DFT results

formula & symmetry & system & functional & remark & result \\
\hline
YRu2Cu2C & P4/mmm & - & r2SCAN+SOC & - & N(E) within ~0.2 eV of E$_{F}$ 0.661 states/eV per atom \\
Ag2In & Immm & - & HSE06 & - & formation energy -0.06 eV/atom \\
TiTaGe$_{2}$Si$_{2}$ & Amm2, No. 38 & - & LDA & - & N(E) within ~0.2 eV of E$_{F}$ 0.508 states/eV per atom \\
MoN2 & P-6m2 & -3% biaxial strain in the (0001) plane, other dimensions held & r2SCAN & - & minimum optical phonon frequency ω$_{min}$ at the Γ point (imaginary modes negative) 612.7 cm-1 \\
InGa3AlN5 & R3m & - & LDA & - & theoretical bandgap energy 0.83 eV \\
Nb$_{2}$YB$_{6}$ & P6/mmm, No. 191 & - & r2SCAN & - & lattice constant a 5.457 Å; cell parameter along the c axis 3.492 Å; density 6.262 g/cm^3; ⟨d$_{NN}$⟩ 2.009 Å \\
Li$_{3}$HF$_{2}$ & P$\bar{3}$m1, No. 164 & - & PET-MAD-S 1.6 (machine-learned potential) & - & volume per atom 8.0 A^3/atom \\
B$_{2}$NP & I$\bar{4}$2d, No. 122 & - & WC & - & theoretical bandgap energy 2.25 eV \\
InAl4P5 & Imm2 & +6.75% shear strain between [100] and [001] & HSE06 & - & theoretical smallest direct gap 2.094 eV \\
Ti$_{3}$S$_{5}$Se & Cm, No. 8 & - & r2SCAN & - & N(E) within ~0.2 eV of E$_{F}$ 0.097 states/eV per atom \\
CdAg$_{2}$GeSe$_{2}$Te$_{2}$ & Fmm2, No. 42 & - & MACE-MPA-0 (machine-learned potential) & - & minimum optical phonon frequency ω$_{min}$ at the Γ point (imaginary modes negative) 30.22 cm-1 \\
GaIn$_{2}$Y$_{6}$P$_{3}$ & C2/m, No. 12 & -0.5% (010) biaxial strain & PBEsol & - & minimum optical phonon frequency ω$_{min}$ at the Γ point (imaginary modes negative) 51.21 cm-1 \\
Cu$_{2}$Sc$_{2}$Ba$_{3}$O$_{5}$Se$_{2}$ & I4/mmm, No. 139 & same cell size and shape as Ba$_{3}$Sc$_{2}$Cu$_{2}$O$_{5}$S$_{2}$ & HSE06 & - & ⟨d$_{NN}$⟩ 2.320 Å; average distance from the Se site to its 4 nearest neighbors 2.505 Å \\
Ni4CuAgAl6 & C2/m & - & r2SCAN & - & formation energy -0.46 eV/atom \\
stannite-type ZnCu$_{2}$GeTe$_{4}$ & - & -0.75% [100] uniaxial strain & HSE06 & - & theoretical bandgap energy 0.49 eV \\
PbSn$_{3}$S$_{2}$Se$_{2}$ & C2/m, No. 12 & - & AK13 & doubtful & electron band mass 0.19 m₀ \\
LiBa2AgAs2 & P-6m2 & - & r2SCAN & - & theoretical smallest direct gap 0.794 eV \\
TiHfMg$_{2}$N$_{4}$ & P2/m, No. 10 & +1.5% [001] uniaxial strain & WC & - & theoretical smallest direct gap 0.595 eV \\
CdCa$_{3}$ & Pm$\bar{3}$m, No. 221 & - & PET-OMat-S (machine-learned potential) & without LO-TO splitting & maximum zone-center phonon frequency (no LO-TO splitting) 200 cm-1 \\
CrMgO$_{4}$ & Cmcm, No. 63 & - & HSE06 & - & theoretical bandgap energy 3.61 eV \\
Sn$_{2}$InAg & P4/mmm, No. 123 & sheared by +2.25% between the [100] and [001] axes & r2SCAN & - & ⟨d$_{NN}$⟩ 3.099 Å; shortest Ag–X distance (X in the first shell) 3.031 Å; distance from silver to the furthest atom in its first coordination sphere 3.304 Å \\
CdLi$_{2}$GeSe$_{2}$Te$_{2}$ & Fmm2, No. 42 & - & r2SCAN & without LO-TO splitting & maximum zone-center phonon frequency (no LO-TO splitting) 362 cm-1 \\
PtTiGe & P$\bar{6}$2m, No. 189 & - & r2SCAN-L & - & formation energy -0.70 eV/atom \\
Pt$_{10}$WCr & I4/mmm, No. 139 & - & r2SCAN+rVV10 & doubtful & total magnetic moment per atom 0.24 μB/atom \\
PdPtRuTa & Pmmm, No. 47 & - & PBEsol & - & N(E) within ~0.2 eV of E$_{F}$ 0.645 states/eV per atom; Fermi velocity averaged over the Fermi surface 3.537 10⁵ m/s; Voigt–Reuss–Hill shear modulus 145.3 GPa; VRH-averaged elastic modulus E 372.4 GPa; polycrystalline Poisson's ratio ν (Hill average) 0.281; v$_{L}$ (polycrystal) 5.396 km/s \\
Al$_{2}$NP & Cm, No. 8 & - & HSE06 & - & theoretical smallest direct gap 0.991 eV \\
CuNiRh & P3m1, No. 156 & - & HSE06 & - & N(E) within ~0.2 eV of E$_{F}$ 0.380 states/eV per atom; spin polarization around the Fermi energy -25.14 %; maximum local spin moment 1.216 Bohr magnetons \\
Ga$_{5}$InP$_{3}$As$_{3}$ & P3m1, No. 156 & - & r2SCAN & - & volume per atom 22.4 A^3/atom \\
Al$_{4}$CuAg & P3m1, No. 156 & - & PET-OMAD-S (machine-learned potential) & without LO-TO splitting & maximum zone-center phonon frequency (no LO-TO splitting) 312 cm-1 \\
Cd$_{3}$SnSeTe$_{3}$ & R3m, No. 160 & - & r2SCAN & without LO-TO splitting & maximum zone-center phonon frequency (no LO-TO splitting) 167 cm-1 \\
Al$_{2}$GaAs$_{3}$ & I$\bar{4}$m2, No. 119 & biaxially strained by +2.4% in the (110) plane, cell otherwise fixed & HSE06 & - & theoretical bandgap energy 1.82 eV \\
Ti2VIr2CuGa2 & P-4m2 & - & MACE-MPA-0 (machine-learned potential) & - & compression modulus 189 GPa \\